Calculated properties

Crystal, Symmetry, System, Functional, Remark, Result
Hf4MnZn3 (001) surface, "P4/mmm, #123", -, r²SCAN, "on the Hf side of (001), with the saddle 2.95 eV below the gas", r2SCAN activation energy for N2 dissociation from the gas phase 0.00 eV
PrNi5B2, P4/mmm, -, r²SCAN, -, volume per atom 13.0 Å³/atom
ordered Hf0.25Zr0.75N (01-18) surface, "R-3m, #166", -, r²SCAN, -, work function 2.14 eV
Mn7Si3O14, "P21, #4", V_Si^{0}, r²SCAN, -, change in net spin moment caused by a single vacancy 2 μ_B
tetragonal yttrium dicarbide, "I4/mmm, #139", -, r²SCAN, -, Wulff shape elongation 1.5; flatness of the minimum-surface-energy crystal shape 1; surface area fraction of the dominant form on the equilibrium crystal shape 75 %; average surface energy of the equilibrium crystal shape 0.866 J m-2; E_f of a 5 nm nanoparticle -0.246 eV/atom; sphericity of the Wulff shape 0.79
Cs6K3AlSb4, "P63/mmc, #194", -, r2SCAN+rVV10, -, K_0 16 GPa
Ni6ZnGa8 (0001) surface, "R-3, #148", slab: large, the study of adsorption in BEEF-vdW (on RPBE's structures), -, Bayesian error estimate σ for the adsorption energy of hydrogen (BEEF-vdW) 0.08 eV; standard deviation σ_BEEF of the binding energy of adsorbed CO 0.15 eV; standard deviation of E_ads(H) − E_ads(CO) over the BEEF-vdW ensemble 0.10 eV
La2Pt4B (100) surface, "P21/m, #11", -, PBEsol, -, surface formation energy 1.12 J m-2
chromia, "R-3c, #167", V_O^{0}, r2SCAN+U, -, change in net spin moment caused by a single vacancy 0.00 μ_B
ordered MgSnAs0.5P1.5, "C2, #5", -, "the study of doping limits (r2SCAN, against HSE06's band edges)", -, n-type doping limit below the CBM 0.06 eV; p-type pinning energy relative to the VBM 0.58 eV
NbIrSi (210) surface, "Pnma, #62", -, the study of adsorption in HSE06+D4 (starting from r2SCAN's structures), -, adsorption energy ΔE_H calculated with HSE06+D4 -0.98 eV
Zn2InPN4, "Pmn21, #31", -, HSE06, -, magnetic moment 0.00 Bohr magnetons per atom
ZrNi4Pd, F-43m, (100) surface, r²SCAN, -, work function 4.73 eV
HfMoSi, "Pnma, #62", -, r²SCAN, -, magnetic moment 0.00 Bohr magnetons per atom
Ba6ZrO8, "Fm-3m, #225", -, HSE06, -, calculated E_g^dir 4.02 eV
Ba3Pt2Zn, Pnma, (101) surface, r²SCAN, -, surface formation energy 0.39 J m-2